crystal  space group  system  method  remark  result
Sc4SnC2Se  #187  V_Sc^0 (site 1 of 2), supercell of 32 atoms  HSE06  -  DOS near E_F (about ±0.4 eV) 0.283 states/eV per atom
Ge3Si7C2  P3m1  neutral Si vacancy (site 7 of 7), 48-atom cell  r2SCAN  -  DOS near E_F (about ±0.4 eV) 0.145 states/eV per atom
ScTi15Ni8  R-3m  -  LDA  -  DOS near E_F (about ±0.4 eV) 1.464 states/eV per atom
Ni2AuIn2  P4/mbm  -  BLYP  -  DOS near E_F (about ±0.4 eV) 0.498 states/eV per atom
4Hc-tantalum diselenide  -  Si_Se (site 2 of 4), 3.12% Si-doped  r2SCAN+rVV10  doubtful: the cells may differ in a second way, such as a distortion that only some of them made, so their differences needn't come from the stated change  DOS near E_F (about ±0.4 eV) 0.555 states/eV per atom
WTiC2  P31m  -  HSE06  -  DOS near E_F (about ±0.4 eV) 0.299 states/eV per atom
Y2TeSe  #99  Se_Te^0, supercell of 32 atoms  OFR2  -  DOS near E_F (about ±0.4 eV) 0.526 states/eV per atom
Sr3Nb2O7  I4/mmm  Ta substituting for Nb, 1 in 4  PBEsol  -  DOS near E_F (about ±0.4 eV) 0.229 states/eV per atom
Sn3Si8C3  #8  Bi_Sn (site 2 of 3), site fraction 1/9  r2SCAN  -  DOS near E_F (about ±0.4 eV) 0.153 states/eV per atom
TiTa3Mo4  P4/mmm  -  r2SCAN  -  DOS near E_F (about ±0.4 eV) 0.987 states/eV per atom
vanadium selenide (V5Se4)  #87  Sb_V (12-fold site), site fraction 1/15  HSE12s  -  DOS near E_F (about ±0.4 eV) 0.322 states/eV per atom
Mg3Pt4Zn intermetallic  #12  Pb_Mg (next to 8 Pt and 4 Zn), site fraction 1/12  r2SCAN+rVV10+SOC  doubtful  DOS near E_F (about ±0.4 eV) 0.236 states/eV per atom
CaMg14Zr intermetallic  #187  Zr_Mg^0 (next to 10 Mg and 2 Zr), supercell of 32 atoms  LDA  -  DOS near E_F (about ±0.4 eV) 0.632 states/eV per atom
hafnium indium nitride (Hf3InN2)  #194  -  MS-PBEl  -  DOS near E_F (about ±0.4 eV) 0.430 states/eV per atom
Mg4Zn3  R-3  Cu substituting for Mg (next to 8 Mg and 6 Zn), 1 in 16  r2SCAN+rVV10+SOC  -  DOS near E_F (about ±0.4 eV) 0.274 states/eV per atom
Y3AlN  Cmcm  neutral Y vacancy (14-fold site), 30-atom cell  r2SCAN  -  DOS near E_F (about ±0.4 eV) 0.653 states/eV per atom
Y3ZnGa2  P-3m1  -  HSE12s  -  DOS near E_F (about ±0.4 eV) 0.448 states/eV per atom
Ir3Rh3TiAl intermetallic  #69  -  HSE06  -  DOS near E_F (about ±0.4 eV) 0.510 states/eV per atom; alloy formation enthalpy from the Pmmm parent compounds Ir3Rh3Al2 and Ir3Rh3Ti2 -19.87 meV per atom
Rh3GeBi2  #8  Pb_Bi, site fraction 1/12  r2SCAN+SOC  -  DOS near E_F (about ±0.4 eV) 0.505 states/eV per atom
CuF3  Im-3  Pt substituting for Cu, 1 in 8  BEEF-vdW  -  DOS near E_F (about ±0.4 eV) 0.620 states/eV per atom
La6CoZn2  P-62m  neutral La vacancy (14-fold site), 27-atom cell  r2SCAN+rVV10  -  DOS near E_F (about ±0.4 eV) 1.077 states/eV per atom
Mo6SnSe8 Chevrel phase  -  Mo_i^0, supercell of 30 atoms  PBEsol  doubtful: the average over energy may be far from the value at the Fermi level itself, and can even change the other way  DOS near E_F (about ±0.4 eV) 0.338 states/eV per atom
CuAl2-type dichromium boride  -  Sb_Cr, site fraction 1/16  HSE06  -  DOS near E_F (about ±0.4 eV) 0.427 states/eV per atom
ZrPt2Si2  P4/nmm  neutral Zr-on-Pt antisite (5-fold site), 40-atom cell  PBEsol  -  DOS near E_F (about ±0.4 eV) 0.471 states/eV per atom